{"formula": "a-In–Ga–Zn–O with cation ratio In:Ga:Zn = 1:3:6", "case": "O atom (bonded to 2 Ga and 1 Zn; 2.90 Å from the defect) at an O vacancy holding one H (charge -1; as H on metal; the missing O was bonded to 1 Ga and 3 Zn; nearest metals Zn at 1.5 Å, Ga at 1.7 Å, Zn at 2.0 Å, Zn at 2.3 Å and Ga at 3.4 Å)", "xc": "r2SCAN", "remark": "such values missed their lab check; a learned potential made the glass; metals trap two of the electrons, and in HSE06 such forms are almost never as stable as charge +1", "¹⁷O quadrupole coupling C_Q (eQV_zz/h) [MHz]": 5.93, "electric-field-gradient (EFG) asymmetry η": 0.41}
{"formula": "hexagonal GaN", "case": "Cd–F complex (Cd_Ga–F_N), in its lowest form at each charge", "xc": "HSE06", "remark": "not checked against measurements", "lowest eigenvalue of the elastic dipole tensor in charge state +1, with the Fermi level at the VBM (positive for lattice expansion) [eV]": 13.5, "middle eigenvalue of the elastic dipole tensor, charge state +1, EF at the valence band maximum (positive for lattice expansion) [eV]": 15.8, "P1 in the +1 charge state for EF = Ev (elastic dipole principal values ordered P1 ≥ P2 ≥ P3, positive for dilatation of the crystal) [eV]": 17.1}
{"formula": "step from cyclo[CCHCH₂CH₂CHCHCH₂CH]* and O* (initial state) to cyclo[CCH₂CH₂CHCCHCH₂CH]* and OH* (final state) on the Pt(111) facet", "xc": "optB88-vdW//rev-vdW-DF2", "remark": "not checked against measurements", "reaction energy E_rxn, non-interacting separate adsorbates [eV]": -0.18}
{"formula": "H_i in a-In-W-Zn-O (In:W:Zn = 3:1:2)", "xc": "HISS + transition-state theory with r2SCAN prefactors", "remark": "a learned potential made the glass; the activation energy is too high, to judge by measurements on In-Ga-Zn oxides", "sample-to-sample σ of the diffusion activation energy Ea(D), charge +1, temperature range 100–400 °C [eV]": 0.18}